Simulation summary

crystal & symmetry & functional & remark & computed band-gap energy [eV] \\
\hline
tetragonal Y3Sb2As & I4/mmm, no. 139 & HSE06 hybrid DFT & - & 0.00 \\
rhombohedral Ce5Ho3N8 & R-3m, no. 166 & HSE06 hybrid DFT & 4f levels left out & 0.00 \\